Ru<sub>2</sub>Cu<sub>3</sub> [I4/mmm, #139]
functional: hybrid DFT (HSE06)
density of states within about 0.2 eV of the Fermi level: 0.617 states/eV per atom

BeZn<sub>4</sub>SSe<sub>4</sub> [R3m, #160]
functional: hybrid DFT (HSE06)
theoretical band gap: 2.7 eV

GaB<sub>2</sub>P<sub>3</sub> [P3m1, #156]
functional: rMS-RPBEl
theoretical smallest direct gap: 1.577 eV

Ti3Pt [Pm-3n], at 4.5 GPa
functional: DFT (PBEsol)
remark: without LO-TO splitting
highest zone-center phonon frequency: 322 cm-1

SrAg2GaAl [Imm2]
functional: DFT (PBEsol)
formation energy: -0.3 eV/atom

NaKHgTe [F-43m, #216]
functional: PET-OMat-S (machine-learned potential)
remark: without LO-TO splitting
highest zone-center phonon frequency: 126 cm-1

NbW2Ir3 [P4/mmm]
functional: DFT (r2SCAN)
density of states within about 0.2 eV of the Fermi level: 0.560 states/eV per atom
Drude plasma energy (mean over directions): 7.201 eV
Drude plasma energy (in the basal plane): 7.788 eV
resistivity times mean free path, ρλ (mean over directions): 7.448 10⁻¹⁶ Ω m²
resistivity times mean free path, ρλ (in the basal plane): 6.236 10⁻¹⁶ Ω m²

Mo<sub>2</sub>CuRh [I4/mmm, #139]
functional: optPBE-vdW
volume: 14 Å³/atom